First-principles data

SrPtN (space group P4/mmm); r²SCAN; DOS at E_F with SOC 0.31 per eV per atom
Sr₅MnFe₄O₁₀ (space group Fmmm); r2SCAN+U; E_f -2.34 eV per atom
Sr₂PdPt₃Ga₄ (space group P-4m2); r²SCAN; shortest Pt–Ga distance 2.52 Å; shortest Pd–Ga distance 2.53 Å; shortest Sr–Pd distance 3.34 Å
MnAgAuZn (space group F-43m); r²SCAN; elastic constant C11 122 GPa; elastic constant C12 112 GPa; elastic constant C44 65.0 GPa
Zr₆RuGe₂ (space group P-62m); r²SCAN; avg. Bader vol. (Zr) 17.2 Å³; avg. Bader vol. (Ru) 25.9 Å³; avg. Bader vol. (Ge) 25.7 Å³
Hf₄C₃O (space group Cmmm); r²SCAN; bulk modulus K 242 GPa
Sc₃Mn₂RuGe₃ (space group Amm2); r²SCAN; shortest Ru–Ge distance 2.53 Å; shortest Mn–Ge distance 2.55 Å; shortest Sc–Ge distance 2.75 Å
K₄TlAt₅ (space group I4/mmm); r2SCAN+rVV10; avg. Bader vol. (K) 23.3 Å³; avg. Bader vol. (Tl) 35.1 Å³; avg. Bader vol. (At) 65.9 Å³
TiTaMoAl (space group P4mm); r²SCAN; shear modulus 80.0 GPa; tensile modulus 207 GPa; Poisson's ratio σ 0.29; density 8.92 g/cm^3; bulk modulus −V(∂P/∂V) 167 GPa; universal anisotropy index (5G_V/G_R + K_V/K_R − 6) 0.05
Na₃AmSb₂ (space group P-3m1); r2SCAN+rVV10; electric field gradient V_zz at Sb 8.34 ×10²¹ V/m²; antimony electric field gradient (EFG) asymmetry parameter 0.00; Sb quadrupolar coupling magnitude 109 MHz; maximum antimony nuclear quadrupole resonance (NQR) frequency 32.8 MHz
SrV₃O₇ (space group Pnma); r2SCAN+U; effective electron mass in the c direction 5.7 m_e; electron effective mass along the b axis 23 m_e
manganese monogermanide (space group P6₃/mmc); r²SCAN; electric field gradient V_zz at Mn -4.55 ×10²¹ V/m²; manganese electric field gradient (EFG) asymmetry parameter 0.00; Mn quadrupolar coupling magnitude 36.3 MHz; maximum manganese nuclear quadrupole resonance (NQR) frequency 10.9 MHz; electric field gradient V_zz at Ge -1.86 ×10²¹ V/m²; germanium electric field gradient (EFG) asymmetry parameter 0.02